{"compound": "Sr3MgCdAs2Se2", "space_group": "P63mc, hexagonal", "method": "a fit to the RPA's screening (on r²SCAN's bands)", "range-separation parameter of the model dielectric function [Å⁻¹]": 1.18}
{"compound": "KZr3O2N2", "space_group": "P63/mmc, hexagonal", "method": "r2SCAN", "bulk modulus K [GPa]": 163}
{"compound": "AlTe", "space_group": "R-3m, rhombohedral", "method": "HSE06+D3", "calculated band gap [eV]": 1.3}
{"compound": "CsMg4B3N6", "space_group": "Immm, orthorhombic", "method": "r2SCAN", "density ρ [g/cm3]": 2.75, "energy above the lowest-energy combination of other phases [meV per atom]": 56, "energy of cohesion [eV/atom]": 4.90}
{"compound": "K3TlTiO2F4", "space_group": "Cm, monoclinic", "method": "r²SCAN+rVV10", "average volume per atom [Å³/atom]": 17}
{"compound": "rock-salt MgSe", "space_group": "Fm-3m", "method": "LDA", "ΔEf [eV/atom]": -1.3, "lab value": "formation enthalpy = -272 kJ/mol (NaCl type (B1), 298 K)"}
{"compound": "CdZn(NH2)F3", "space_group": "Cmc21, orthorhombic", "method": "derived from HSE06, and from the study of self-trapping (r²SCAN, with the carrier's self-interaction removed), with any spin-orbit correction", "calculated band gap (including any spin-orbit correction) minus the self-trapped hole level depth [eV]": 1.87}
{"compound": "Mg4Sb2O9", "space_group": "P-3c1, trigonal", "system": "carriers: electrons", "method": "HSE06 with spin-orbit coupling where it matters, over all directions", "electron effective mass [mₑ]": 0.38}
{"compound": "Ba31CaTi7SiN32", "space_group": "P1, triclinic", "method": "r²SCANh", "calculated band gap [eV]": 1.8}
{"compound": "InGa3SeS3", "space_group": "P63/mmc, hexagonal", "method": "HSE06", "calculated band gap [eV]": 2.6}
{"compound": "Mn2IrB5", "space_group": "P-3m1, trigonal", "method": "r2SCAN", "density ρ [g/cm3]": 8.81, "energy above the lowest-energy combination of other phases [meV per atom]": 108, "energy of cohesion [eV/atom]": 5.78, "DOS(EF) [per eV per atom]": 0.41}
{"compound": "ordered Hf0.2Ti0.8N", "space_group": "R-3m, rhombohedral", "system": "H interstitial", "method": "r2SCAN", "H binding energy (one added atom) [eV]": -1.92, "volume occupied by a single inserted H atom [Å³]": 2.9, "change in the cell's net magnetic moment due to a single hydrogen interstitial [μB]": 0.00}
{"compound": "Rh4Sb3Te5", "space_group": "R3, rhombohedral", "method": "r2SCAN", "average volume per atom [Å³/atom]": 22}
{"compound": "GeSe", "space_group": "Pnma", "system": "no spin", "method": "r²SCAN+D4", "density ρ [g/cm3]": 4.90, "lab value": "GeSe (orthorhombic, Pnma): density = 5.6 g/cm³ (298 K)"}
{"compound": "α-HfNBr", "method": "r2SCAN", "total magnetic moment per atom [μB per atom]": 0.0}
{"compound": "PbCr2Sn3O8(PO4)4", "space_group": "P1", "method": "HSE06", "calculated smallest direct band-gap energy Eg,dir [eV]": 3.62, "calculated electronic band gap Eg with SOC included [eV]": 3.58}
{"compound": "TaMoS3", "space_group": "P21/m", "system": "(10-1) surface, slab: large", "method": "BEEF-vdW, on RPBE's structures", "BEEF-vdW hydrogen adsorption energy E_ads [eV]": 0.05, "BEEF-vdW nitrogen adsorption energy E_ads [eV]": 0.29, "E_ads(H) − E_ads(N) (BEEF-vdW) [eV]": -0.24}
{"compound": "Sc3TaO7", "space_group": "C2221", "system": "(011) surface", "method": "r2SCAN", "VBM depth below vacuum [eV]": 6.9}
{"compound": "Si9O17Te", "space_group": "P21, monoclinic", "method": "r2SCAN", "bulk modulus K [GPa]": 18}
{"compound": "Tl2CeO3", "space_group": "C2/m, monoclinic", "method": "r2SCAN", "ΔEf [eV/atom]": -2.0}
{"compound": "MgRh2S4", "space_group": "Fd-3m, cubic", "method": "evGW0 from r²SCAN", "lowest direct quasiparticle bandgap at the evGW₀ level [eV]": 1.89}
{"compound": "α-BaAl2Ge2", "method": "r²SCAN+rVV10", "total magnetic moment per atom [μB per atom]": 0.0}
{"compound": "MgRhIr2O8", "space_group": "Immm, orthorhombic", "method": "r2SCAN", "calculated band gap [eV]": 0.0}
{"compound": "GaWO3(OH)3", "space_group": "P63, hexagonal", "method": "r²SCAN+rVV10", "G [GPa]": 20, "E [GPa]": 54}
{"compound": "BiHf5Si5BO24", "space_group": "Imm2", "system": "(110) surface", "method": "r²SCAN+rVV10", "surface energy per unit area [J/m²]": 1.3}
{"compound": "Mg3P2", "space_group": "P42/nmc, tetragonal", "method": "r2SCAN", "bulk modulus K [GPa]": 61}
{"compound": "GaSnTaO6", "space_group": "P42nm, tetragonal", "method": "LDA", "average volume per atom [Å³/atom]": 11}
{"compound": "La3BiO6", "space_group": "R-3, rhombohedral", "method": "r²SCAN+rVV10", "density ρ [g/cm3]": 6.67, "energy above the lowest-energy combination of other phases [meV per atom]": 67, "energy of cohesion [eV/atom]": 6.33}
{"compound": "Ru2Si", "space_group": "P-62m", "system": "(10-10) surface", "method": "r2SCAN", "electron work function [eV]": 4.6}
{"compound": "AgMg2InO4", "space_group": "P-3m1, trigonal", "system": "(11-20) surface", "method": "r2SCAN", "surface energy per unit area [J/m²]": 1.3}
{"compound": "SnTe", "space_group": "I4/m", "system": "(100) surface", "method": "r²SCAN+rVV10", "E_vac − E_VBM (semilocal DFT) [eV]": 4.56, "EA (semi-local DFT) [eV]": 3.92, "lab value": "SnTe (cubic, Fm-3m): electron affinity = 4.5 eV (298 K)"}
{"compound": "Sr2Am2O5", "space_group": "Cmcm", "method": "r2SCAN", "density ρ [g/cm3]": 8.29, "energy above the lowest-energy combination of other phases [meV per atom]": 65, "energy of cohesion [eV/atom]": 5.53}